First-principles data

compound; symmetry; observed; functional; remark; magnetic moment [Bohr magnetons per atom]
LaYTi₂O₆; P2₁/m; -; r2SCAN; -; 0.00
Na₂MnH₂O; Cmc2₁; -; r2SCAN; -; 0.00
Ta₂CoB₂; P4/mbm; -; PBE; -; 0.00
Co₃PdN; Pm3̄m; -; PBE; -; 1.03
Na₆O₂Te; Fm3̄m; -; PBE; -; 0.00
ZrPt₂Cu; Pmmn; -; r2SCAN; -; 0.00
K₂Li₂TiS₄; I4̄2m; -; r2SCAN+rVV10; -; 0.00
HfRuSi; Ima2; -; r2SCAN; -; 0.00
Sr₂GaSbO₆; I4/m; -; r2SCAN; -; 0.00
BiFeO3; Pna21; BiFeO3 (perovskite): saturation moment per atom 0.01 μB (in a saturating field, 5 K, weak ferromagnetism of canted antiferromagnet, epitaxial film, SQUID magnetometry); r2SCAN; -; 0.00
K₂BeH₄; P3̄m1; -; PBE; -; 0.00
La2Mg3Al; R-3m; -; r2SCAN; -; 0.00
Ag3Ga; P63/mmc; -; r2SCAN; -; 0.00
TlTiWO₅F; Ima2; -; PBEsol; -; 0.00
CrB₂O₆; I4₁; -; r2SCAN; -; 0.00
Th₂NiPt; Amm2; -; r2SCAN; -; 0.00
Ti₃Sn; Pm3̄n; -; r2SCAN; -; 0.89
TlTcCl₄; C2/m; -; r2SCAN; -; 0.00
lithium hexaboride (LiB₆); F4̄3m; -; PBE; -; 0.00
NaCaZn₂Ge₂; P3̄m1; -; r2SCAN; -; 0.00
AgAuTe₂; I4̄2d; -; r2SCAN+rVV10; -; 0.00
Na3Mn(CO3)As; P21; -; r2SCAN; -; 0.00
Rb₂VCl₄; I4/mmm; -; r2SCAN+U; -; 0.00
beta-mercuric iodate; -; -; r2SCAN+D4; -; 0.00
Ti3Re3Si2B; P-62m; -; r2SCAN; -; 0.00
Sr₃FeO₅; Immm; -; r2SCAN+U; the magnetic order is undecided; 0.44
Ca₂YCu₃Ge₃; P6̄2m; -; PBE; -; 0.00
Sc₂Co₃Ni; R3̄m; -; r2SCAN; -; 0.52
RbAl2F7; P4/mmm; -; HSE06; -; 0.00
Cs₂FeCl₄; I4/mmm; -; r2SCAN+U+rVV10; -; 0.00
BeF2; Fd-3m; -; r2SCAN; -; 0.00
RbNaCu₂O₄; Cmmm; -; r2SCAN+rVV10; -; 0.00